With transition-state theory on HSE06-D3(BJ)//r2SCAN+rVV10, we obtain for tetrakis(dimethylamido)hafnium adsorbed on a full inhibitor layer of pinacolborane (bound by HBpin + H* → BC6H12O2* + H2; 3.3 per nm²), less one molecule per cell, on amorphous HfO2 with 6.7 OH per 100 Å² of surface (1.19 nm² cell, gas at 10 Pa) (remark: not checked against measurements; one patch of a glass that a learned potential made; with estimated vibrations) a log₁₀ of the equilibrium fractional surface coverage of the undissociated molecule at 250 °C, reactions excluded of -6.6.

With transition-state theory on ωB97M-V//r2SCAN+rVV10, we obtain for the reaction Mo(MeCp)(CO)2(NO) → Mo(MeCp)(CO)(NO)* + CO (Mo(MeCp)(CO)2(NO) = dicarbonyl(methylcyclopentadienyl)(nitrosyl)molybdenum) at a full inhibitor layer of bis(dimethylamino)dimethylsilane (bound by SiMe2(NMe2)2 + H* → SiC4H12N* + C2H7N; 2.1 per nm²), less one molecule per cell, on amorphous SiO2 with 4.1 OH per 100 Å² of surface (1.45 nm² cell, gas at 10 Pa) (remark: not checked against measurements; one patch of a glass that a learned potential made; the reference layer relaxed to a lower form; the slab has a lower form; with estimated vibrations) a log10(r_net / s⁻¹) per site at 150 °C, competing reactions neglected of -13.4, a log10(r_net / s⁻¹) per site at 250 °C, competing reactions neglected of -11.2 and a log10(r_net / s⁻¹) per site at 350 °C, competing reactions neglected of -9.7.

Calculations on the reaction Mo(CO)6 → Mo(CO)5* + CO on NH-functionalized TiN(111) with all sites of the next N plane taken by NH (0.93 nm² cell, gas at 10 Pa) with transition-state theory on r2SCAN+rVV10 (remark: this method missed its lab check on sticking probabilities; a lower path may exist) yield an Arrhenius activation energy of the reaction from the adsorbed state at 250 °C of 1.27 eV, a log10(A / s⁻¹) for the reaction from the adsorbed state at 250 °C of 13.6, a log10(k/s⁻¹) from the adsorbed state at 250 °C of 1.3, a log10(k_−1/s⁻¹) for the reverse step at 250 °C of 7.9 and a log10 of the reaction probability per impingement at T = 250 °C of -11.6.

With optB88-vdW//r2SCAN+rVV10, we obtain for the reaction CH3S* + H2O → MeSH + OH* at a full inhibitor layer of methanethiol (bound by MeSH → CH3S* + ½ H2; 8.1 per nm²) on bare W(110) (1.48 nm² cell) (remark: r2SCAN+rVV10 missed its lab check on layers' densities and losses; a higher saddle may lie on the way; other bonds change too) an activation barrier relative to the adsorbed state of 1.56 eV and a transition-state energy referenced to the reactants at infinite separation of 1.28 eV.

Calculations on the reaction HfCp2Me2 → C12H15Hf* + H* (by C-H scission; HfCp2Me2 = bis(cyclopentadienyl)dimethylhafnium) at a full inhibitor layer of acetic acid (bound by AcOH → C2H3O2* + ½ H2; 7.6 per nm²) on Ru (0001), bare (1.57 nm² cell) with optB88-vdW//r2SCAN+rVV10 (remark: not checked against measurements; a surface atom is drawn up, over an unknown barrier; from a constrained structure, not a true saddle; the inhibitors move aside, over an unknown barrier) yield a transition-state energy referenced to the reactants at infinite separation of 5.22 eV, an activation barrier relative to the adsorbed state of 5.84 eV and an inhibitor-induced shift in transition-state energy (inhibited minus uninhibited surface, each at its best site) of 6.19 eV.